hybrid DFT (HSE06) gives the (110) facet of tetragonal Zr5AgIn4 (P4/mmm) (8.8 Å thick film) a density of states within about 0.2 eV of the Fermi level of 0.875 states/eV per atom.
r2SCAN+SOC gives V2AuS4 (Imm2) a density of states within about 0.2 eV of the Fermi level of 0.697 states/eV per atom.
DFT (LDA) predicts that Mg4ScZn5 (P4/mmm) (remark: doubtful) has a density of states within about 0.2 eV of the Fermi level of 0.425 states/eV per atom.
hybrid DFT (HSE06) gives the (101) facet of tetragonal RhNi4Al5 (P4/mmm) (8.5 Å thick film) a density of states within about 0.2 eV of the Fermi level of 0.267 states/eV per atom.
hybrid DFT (HSE06) gives the (001) facet of monoclinic Pt6Ni2Al (C2/m) (7.7 Å thick film) a density of states within about 0.2 eV of the Fermi level of 0.372 states/eV per atom, a spin polarisation near the Fermi level of -6.40 % and a largest spin moment on one atom of 1.457 μB.
DFT (PBEsol) predicts that the (11-20) facet of rhombohedral NiCuF6 (R-3) (12.2 Å thick film) has a density of states within about 0.2 eV of the Fermi level of 0.388 states/eV per atom, a spin polarisation near the Fermi level of -86.66 % and a largest spin moment on one atom of 1.803 μB.
hybrid DFT (HSE06) gives the (110) facet of cubic Mg2AuAg (Fm-3m) (9.2 Å thick film) a density of states within about 0.2 eV of the Fermi level of 0.311 states/eV per atom.
optB88-vdW gives rhombohedral Nb2VWC3 (R3m) a density of states within about 0.2 eV of the Fermi level of 0.356 states/eV per atom.
DFT (r2SCAN) predicts that the (111) facet of cubic Hf2Co6B (Fm-3m) (8.6 Å thick film) has a density of states within about 0.2 eV of the Fermi level of 0.604 states/eV per atom, a spin polarisation near the Fermi level of -56.70 % and a largest spin moment on one atom of 1.274 μB.
DFT (PBEsol) predicts that the (010) facet of orthorhombic Ta4Ga2N (Pbam) (14.7 Å thick film) has a density of states within about 0.2 eV of the Fermi level of 0.536 states/eV per atom.
DFT (LDA) gives a (110) film of Pd8Cu (about 12 Å thick ({100} on the underlying cubic axes), with Au for the outermost Pd) a density of states within about 0.2 eV of the Fermi level of 1.120 states/eV per atom.
vdW-DF2 predicts that the (100) facet of monoclinic MnPd10 (C2/m) (13.4 Å thick film) has a density of states within about 0.2 eV of the Fermi level of 1.564 states/eV per atom, a spin polarisation near the Fermi level of 2.25 % and a largest spin moment on one atom of 3.798 μB.
DFT (r2SCAN) gives the (001) surface of PdAu2Cu2Zn2 (C2/m) (6.3 Å film) a density of states within about 0.2 eV of the Fermi level of 0.341 states/eV per atom.
r2SCAN+SOC gives the (100) facet of tetragonal SrRuP (P4/nmm) (10.0 Å thick film) a density of states within about 0.2 eV of the Fermi level of 0.700 states/eV per atom.
r2SCAN+rVV10 predicts that tetragonal CrCuAl (P4/nmm) has a density of states within about 0.2 eV of the Fermi level of 0.348 states/eV per atom.
r2SCAN+SOC predicts that tetragonal Sr3MgIn2 (P4/mmm) (remark: doubtful) has a density of states within about 0.2 eV of the Fermi level of 0.668 states/eV per atom.
hybrid DFT (HSE06) gives the (11-20) facet of rhombohedral YFeGe2 (R-3m) (6.0 Å thick film) (remark: not the ground state) a density of states within about 0.2 eV of the Fermi level of 0.343 states/eV per atom, a spin polarisation near the Fermi level of 20.03 % and a largest spin moment on one atom of 2.891 μB.
hybrid DFT (HSE06) predicts that a (010) thin film of InAuZrTe3 (about 8 Å thick, orientation given in the ordered crystal's axes, with mercury in place of the outermost indium) has a density of states within about 0.2 eV of the Fermi level of 0.425 states/eV per atom.
r2SCAN+rVV10 predicts that the (001) facet of tetragonal Ta2Mn (I4/mmm) (19.3 Å thick film) has a density of states within about 0.2 eV of the Fermi level of 0.573 states/eV per atom.
DFT (r2SCAN) gives the (101) surface of Ti4CuBi2 (I4/mcm) (8.7 Å film) a density of states within about 0.2 eV of the Fermi level of 1.187 states/eV per atom.
TASK predicts that the (110) facet of orthorhombic PdZn5 (Amm2) (7.0 Å thick film) has a density of states within about 0.2 eV of the Fermi level of 0.307 states/eV per atom.
DFT (PBEsol) predicts that the (010) facet of monoclinic V2IrTe6 (C2/m) (4.0 Å thick film) has a density of states within about 0.2 eV of the Fermi level of 0.573 states/eV per atom, a spin polarisation near the Fermi level of 11.29 % and a largest spin moment on one atom of 1.173 μB.
HSE12s predicts that the (101) facet of tetragonal PtCu4 (I4/mmm) (10.8 Å thick film) has a density of states within about 0.2 eV of the Fermi level of 0.248 states/eV per atom.
DFT (PBEsol) gives the (010) facet of orthorhombic Ta2Ti3C5 (Immm) (8.7 Å thick film) a density of states within about 0.2 eV of the Fermi level of 0.220 states/eV per atom.
DFT (PBEsol) predicts that a (100) thin film of Ir4Al (film thickness ~9 Å, {310}-oriented with respect to the parent cubic axes, Pt in place of the outermost Ir) has a density of states within about 0.2 eV of the Fermi level of 0.853 states/eV per atom.
hybrid DFT (HSE06) gives the (100) facet of β-MoGe2 (6.6 Å thick film) a density of states within about 0.2 eV of the Fermi level of 0.595 states/eV per atom.
r2SCAN+SOC gives the (100) facet of orthorhombic La3Pd (Pnma) (10.8 Å thick film) a density of states within about 0.2 eV of the Fermi level of 1.280 states/eV per atom.
OFR2 gives the (100) facet of orthorhombic HfPd2Cu (Pmmn) (9.1 Å thick film) a density of states within about 0.2 eV of the Fermi level of 0.513 states/eV per atom.
MS-B86bl gives HfPdAs (P-62m) a density of states within about 0.2 eV of the Fermi level of 0.564 states/eV per atom.
DFT (r2SCAN) predicts that the (100) facet of orthorhombic HfMoO4 (Cmmm) (10.0 Å thick film) has a density of states within about 0.2 eV of the Fermi level of 0.328 states/eV per atom, a spin polarisation near the Fermi level of 99.96 % and a largest spin moment on one atom of 1.491 μB.
hybrid DFT (HSE06) predicts that the (110) surface of LaYAgAl (P4mm) (10.1 Å film) has a density of states within about 0.2 eV of the Fermi level of 0.618 states/eV per atom.
DFT (r2SCAN) predicts that the (100) facet of tetragonal LaIr2SnSb (P4/nmm) (8.8 Å thick film) has a density of states within about 0.2 eV of the Fermi level of 0.601 states/eV per atom.